Computed values

At the PET-MAD-S 1.6 (machine-learned potential) level, ScZn2Se3F (No. 187) shows a single-crystal elastic constant C44 of 8.25 GPa and a ν_H of 0.393.
According to DFT (PBE), KNiPS4 (No. 136) (+3% (001) biaxial strain) has a conduction-band effective mass of 1.36 m_e.